| compound | system | method | center-to-ligand Co-Br separation [Å] | angle between two Co–Br bonds [degrees] |
|---|---|---|---|---|
| gaseous CoBr2 | name: cobalt dibromide | ωB97X-D3(BJ) | 2.227 | 180 |